Computed values

1. clean (111) surface of platinum, surface Pt atom (bonded to 9 Pt, and to Xe of the adsorbate; level with the adsorbate-free surface's top heavy atom) beside reacted XeF2 (split into Xe (on Pt) and 2 × F (on Pt)), θ = 0.94 nm⁻²: r2SCAN+rVV10 (remark: other products may be lower) minimum Pt–Pt bond length 2.77 Å, maximum bond distance r_max(Pt–Pt) 2.84 Å, interatomic distance of the Pt-Xe bond (substrate to adsorbate) 2.99 Å